Simulation summary

Calculations on an I atom (bonded to Hf; accepting 2 H bonds from O; one of 4 alike) of intact adsorbed HfI4 on (0001)-oriented α-Al2O3 with its surface hydroxylated to 15.3 bridging OH per nm² (coverage 0.73 per nm²) with PBEsol ΔSCF on r2SCAN+rVV10 geometries (remark: not checked against measurements) yield an I 3d5/2 core-level shift with respect to Hf-bound I in gaseous HfI4 of -3.35 eV.